Simulation summary

At the r²SCAN+rVV10 level, LiAsF6·3H2O (P6_3mc) shows a closest H–O contact distance of 0.97 Å, a closest As–F contact distance of 1.74 Å and a closest Li–O contact distance of 2.07 Å.
According to r2SCAN, Y5Al3C4 (P4/mbm) has a closest Al–C contact distance of 2.06 Å, a closest Y–C contact distance of 2.44 Å and a closest Y–Al contact distance of 3.10 Å.
According to r2SCAN, CuMg31O32 (Pm-3m) has a closest Mg–O contact distance of 2.08 Å and a closest Cu–O contact distance of 2.12 Å.
According to r2SCAN, TiGeO4 (I-4m2) has a closest Ge–O contact distance of 1.89 Å and a closest Ti–O contact distance of 1.92 Å.
According to r²SCAN+U, NdFe3(BO3)4 (R32) has a closest B–O contact distance of 1.37 Å, a closest Fe–O contact distance of 1.97 Å and a closest Nd–O contact distance of 2.41 Å.
According to r²SCAN+rVV10, CsBi2CuS4 (Cmc2_1) has a closest Cu–S contact distance of 2.27 Å, a closest Bi–S contact distance of 2.69 Å and a closest Cs–S contact distance of 3.41 Å.
At the r²SCAN+rVV10 level, Ag2MgSnTe4 (I-42m) shows a closest Ag–Te contact distance of 2.76 Å, a closest Sn–Te contact distance of 2.78 Å and a closest Mg–Te contact distance of 2.81 Å.
At the r2SCAN level, U2RuC2 (I4/mmm) shows a closest Ru–C contact distance of 2.17 Å and a closest U–C contact distance of 2.33 Å.
According to r2SCAN, CaSi7N10 (Pc) has a closest Si–N contact distance of 1.66 Å and a closest Ca–N contact distance of 2.41 Å.
According to r2SCAN, layered perovskite Na2La2Ti3O10 has a closest Ti–O contact distance of 1.73 Å, a closest Na–O contact distance of 2.27 Å and a closest La–O contact distance of 2.55 Å.
According to r2SCAN, T′-praseodymium cuprate (I4/mmm) has a closest Cu–O contact distance of 1.99 Å and a closest Pr–O contact distance of 2.35 Å.
At the r2SCAN level, ZrPtAl (P-62c) shows a closest Pt–Al contact distance of 2.58 Å and a closest Zr–Pt contact distance of 2.80 Å.
At the r2SCAN level, RbHoO2 (R-3m) shows a closest Ho–O contact distance of 2.30 Å and a closest Rb–O contact distance of 2.91 Å.
At the r²SCAN+U level, Ba5Cr5O14 (C2/m) shows a closest Cr–O contact distance of 1.69 Å and a closest Ba–O contact distance of 2.66 Å.
According to r²SCAN+rVV10, BaCaMgAsP (Cmc2_1) has a closest Mg–P contact distance of 2.57 Å, a closest Mg–As contact distance of 2.74 Å, a closest Ca–P contact distance of 2.88 Å and a closest Ba–P contact distance of 3.26 Å.
At the r²SCAN+rVV10 level, Ba2La2Se5 (Cmce) shows a closest La–Se contact distance of 2.98 Å and a closest Ba–Se contact distance of 3.15 Å.